Computed values

| compound | symmetry | functional | result |
|---|---|---|---|
| Mn5B3 | I4/mcm | r2SCAN | mean Bader basin volume V_Bader of Mn 9.4 Å^3; mean Bader basin volume V_Bader of B 8.6 Å^3 |
| MgPd₂Au₂ | C2/m | r2SCAN | mean Bader basin volume V_Bader of Mg 5.5 Å^3; mean Bader basin volume V_Bader of Pd 17.7 Å^3; mean Bader basin volume V_Bader of Au 20.1 Å^3 |
| SrGaGeH | P3m1 | r2SCAN | mean Bader basin volume V_Bader of Sr 19.2 Å^3; mean Bader basin volume V_Bader of Ga 18.4 Å^3; mean Bader basin volume V_Bader of Ge 30.3 Å^3; mean Bader basin volume V_Bader of H 8.8 Å^3 |
| Sc₄Ru₃Au | P4/mmm | r2SCAN | mean Bader basin volume V_Bader of Sc 10.2 Å^3; mean Bader basin volume V_Bader of Ru 23.2 Å^3; mean Bader basin volume V_Bader of Au 25.1 Å^3 |
| Ti₄Ir₇Sn₆ | Im3̄m | r2SCAN | mean Bader basin volume V_Bader of Ti 11.3 Å^3; mean Bader basin volume V_Bader of Ir 21.3 Å^3; mean Bader basin volume V_Bader of Sn 17.5 Å^3 |
| Ba₃Sb₂ (tribarium diantimonide) | I4̄2d | r2SCAN+rVV10 | mean Bader basin volume V_Bader of Ba 32.8 Å^3; mean Bader basin volume V_Bader of Sb 58.2 Å^3 |
| Mg₂Rh₂B | Cmmm | r2SCAN | mean Bader basin volume V_Bader of Mg 5.9 Å^3; mean Bader basin volume V_Bader of Rh 25.0 Å^3; mean Bader basin volume V_Bader of B 9.5 Å^3 |
| Cs₄PbO₃ | P2₁ | r2SCAN+rVV10 | mean Bader basin volume V_Bader of Cs 35.5 Å^3; mean Bader basin volume V_Bader of Pb 30.5 Å^3; mean Bader basin volume V_Bader of O 18.5 Å^3 |
| BaPuN₂ | P6₃/mmc | r2SCAN | mean Bader basin volume V_Bader of Ba 23.7 Å^3; mean Bader basin volume V_Bader of Pu 17.4 Å^3; mean Bader basin volume V_Bader of N 15.1 Å^3 |
| PbAm₃I₈ | P3m1 | r2SCAN+rVV10 | mean Bader basin volume V_Bader of Pb 26.8 Å^3; mean Bader basin volume V_Bader of Am 25.1 Å^3; mean Bader basin volume V_Bader of I 50.4 Å^3 |
| LaNiZnGa₂ | Imm2 | r2SCAN | mean Bader basin volume V_Bader of La 21.9 Å^3; mean Bader basin volume V_Bader of Ni 16.8 Å^3; mean Bader basin volume V_Bader of Zn 16.4 Å^3; mean Bader basin volume V_Bader of Ga 18.9 Å^3 |
| SrYAgTe3 | P21/m | r2SCAN+rVV10 | mean Bader basin volume V_Bader of Ag 21.3 Å^3; mean Bader basin volume V_Bader of Sr 20.6 Å^3; mean Bader basin volume V_Bader of Y 16.2 Å^3; mean Bader basin volume V_Bader of Te 43.4 Å^3 |
| AgGa₆Al₂ | P6̄m2 | r2SCAN | mean Bader basin volume V_Bader of Ag 17.8 Å^3; mean Bader basin volume V_Bader of Ga 17.9 Å^3; mean Bader basin volume V_Bader of Al 15.1 Å^3 |
| Au6ZnSb | P4/mmm | r2SCAN | mean Bader basin volume V_Bader of Au 19.0 Å^3; mean Bader basin volume V_Bader of Zn 11.4 Å^3; mean Bader basin volume V_Bader of Sb 19.9 Å^3 |
| GaSF | Pnnm | r2SCAN+rVV10 | mean Bader basin volume V_Bader of Ga 11.1 Å^3; mean Bader basin volume V_Bader of S 25.5 Å^3; mean Bader basin volume V_Bader of F 15.1 Å^3 |
| MgPd₁₄Cu | Amm2 | r2SCAN | mean Bader basin volume V_Bader of Mg 5.3 Å^3; mean Bader basin volume V_Bader of Pd 15.7 Å^3; mean Bader basin volume V_Bader of Cu 12.6 Å^3 |
| AgZn₆In | Pmm2 | r2SCAN | mean Bader basin volume V_Bader of Ag 18.4 Å^3; mean Bader basin volume V_Bader of Zn 14.9 Å^3; mean Bader basin volume V_Bader of In 19.7 Å^3 |
| MnSiB | P21/m | r2SCAN | mean Bader basin volume V_Bader of Mn 9.8 Å^3; mean Bader basin volume V_Bader of Si 11.3 Å^3; mean Bader basin volume V_Bader of B 8.3 Å^3 |
| Zr₃MnB₇ | Cmcm | r2SCAN | mean Bader basin volume V_Bader of Zr 12.4 Å^3; mean Bader basin volume V_Bader of Mn 9.1 Å^3; mean Bader basin volume V_Bader of B 9.2 Å^3 |
| Sc7Ga3N2 | Cmmm | r2SCAN | mean Bader basin volume V_Bader of Sc 11.8 Å^3; mean Bader basin volume V_Bader of Ga 32.0 Å^3; mean Bader basin volume V_Bader of N 13.9 Å^3 |
| YScPdAu | Amm2 | r2SCAN | mean Bader basin volume V_Bader of Y 15.4 Å^3; mean Bader basin volume V_Bader of Sc 12.2 Å^3; mean Bader basin volume V_Bader of Pd 27.7 Å^3; mean Bader basin volume V_Bader of Au 29.7 Å^3 |
| Fe₂RhPd₅ | Pbam | r2SCAN | mean Bader basin volume V_Bader of Fe 10.7 Å^3; mean Bader basin volume V_Bader of Rh 15.5 Å^3; mean Bader basin volume V_Bader of Pd 15.5 Å^3 |
| Y₆PtS₅ | C2/m | r2SCAN | mean Bader basin volume V_Bader of Y 15.1 Å^3; mean Bader basin volume V_Bader of Pt 34.4 Å^3; mean Bader basin volume V_Bader of S 27.4 Å^3 |
| CaSc₂Zn₆ | P6/mmm | r2SCAN | mean Bader basin volume V_Bader of Ca 13.2 Å^3; mean Bader basin volume V_Bader of Sc 12.4 Å^3; mean Bader basin volume V_Bader of Zn 20.9 Å^3 |
| Ca₄Pd₃ | C2/m | r2SCAN | mean Bader basin volume V_Bader of Ca 17.1 Å^3; mean Bader basin volume V_Bader of Pd 38.1 Å^3 |
| Hf₆MnSb₂ | P6̄2m | r2SCAN | mean Bader basin volume V_Bader of Hf 17.9 Å^3; mean Bader basin volume V_Bader of Mn 21.3 Å^3; mean Bader basin volume V_Bader of Sb 29.8 Å^3 |
| Li₂Sr₂UTe₅ | C2/m | r2SCAN+rVV10 | mean Bader basin volume V_Bader of Li 4.0 Å^3; mean Bader basin volume V_Bader of Sr 21.0 Å^3; mean Bader basin volume V_Bader of U 22.8 Å^3; mean Bader basin volume V_Bader of Te 48.4 Å^3 |
| Ca₂Ni₄RhSb₃ | P4̄m2 | r2SCAN | mean Bader basin volume V_Bader of Ca 13.6 Å^3; mean Bader basin volume V_Bader of Ni 15.5 Å^3; mean Bader basin volume V_Bader of Rh 20.6 Å^3; mean Bader basin volume V_Bader of Sb 24.9 Å^3 |
| CsHgTe | Immm | r2SCAN+rVV10 | mean Bader basin volume V_Bader of Cs 38.3 Å^3; mean Bader basin volume V_Bader of Hg 32.4 Å^3; mean Bader basin volume V_Bader of Te 49.2 Å^3 |
| Li₇Sr₂CuN₄ | Imm2 | r2SCAN | mean Bader basin volume V_Bader of Li 3.5 Å^3; mean Bader basin volume V_Bader of Sr 20.2 Å^3; mean Bader basin volume V_Bader of Cu 21.6 Å^3; mean Bader basin volume V_Bader of N 26.2 Å^3 |
| GdTc₃O₁₂ | R3c | r2SCAN | mean Bader basin volume V_Bader of Gd 15.7 Å^3; mean Bader basin volume V_Bader of Tc 11.3 Å^3; mean Bader basin volume V_Bader of O 19.0 Å^3 |
| YCuGeSe₃ | Cmcm | r2SCAN | mean Bader basin volume V_Bader of Y 14.8 Å^3; mean Bader basin volume V_Bader of Cu 13.2 Å^3; mean Bader basin volume V_Bader of Ge 21.2 Å^3; mean Bader basin volume V_Bader of Se 30.6 Å^3 |